Computed values

When a neutral zinc vacancy defect in ZnPt2Nb (space group P4/mmm) is calculated with r²SCAN, the vacancy-induced change in total magnetic moment is 0.00 μB.
When a chlorine interstitial defect in Zr3HfN (space group Pmn21) is calculated with r²SCAN, the binding energy Eb of one inserted Cl atom is 1.49 eV, the change in cell volume induced by one extra chlorine atom is 15.3 Å^3 and the change in total cell magnetisation on addition of one chlorine atom is 0.00 μB.
When PbNbHf2 (space group P4/mmm) is calculated with r²SCAN, the computed energy band gap is 0.0 eV.
When the (130) surface of Zr3PbN (space group Cmcm) is calculated with the study of adsorption in BEEF-vdW (on RPBE's structures), the BEEF-vdW ensemble uncertainty in the H adsorption energy is 0.09 eV.
We ran r²SCAN on CsCl-type RhMg (space group Pm-3m) and found that its formation energy per atom is -0.5 eV/atom.
When Bi2La2Ca (space group P4/mbm) is calculated with PBEsol, the bulk elastic modulus is 50 GPa.
We ran the study of doping limits (r²SCAN, against HSE06's band edges) on BiYGeO5 (space group Pbca) and found that its EF − EV at the p-type doping limit is 1.06 eV.
We ran PBEsol on La4Ga2O9 (space group P21/c) and found that its bulk elastic modulus is 117 GPa.
When In3CuSb2Te2 (space group C2) is calculated with r²SCAN+rVV10, the V/N is 32 Å³ per atom.
When Sc4GeTe3 (space group P63/mmc) is calculated with r²SCAN, the mass per unit volume is 5.37 g/cm^3, the cohesive energy per atom is 4.63 eV/atom and the electronic density of states at the Fermi level N(EF) is 0.419 per eV per atom.
When Mn2CaF6 (space group I4/mmm) is calculated with r²SCAN+U, the computed lowest direct bandgap is 4.66 eV.
When VFe (space group Fd-3m) (no spin) is calculated with r²SCAN, the formation energy per atom is 0.3 eV/atom.